DFT results

Within ωB97M-V//PBE0-D3(BJ), the gas-phase reaction InMe3(NCMe) → InMe3 + MeCN (NCMe: acetonitrile) (remark: this method missed its lab check) is found to have a bond dissociation enthalpy at 298 K of 41.9 kJ/mol, a Gibbs energy of reaction at 298 K and 1 bar of 4 kJ/mol, a Gibbs energy of reaction at 500 K and 1 bar of -25 kJ/mol and a Gibbs energy of reaction at 700 K and 1 bar of -54 kJ/mol.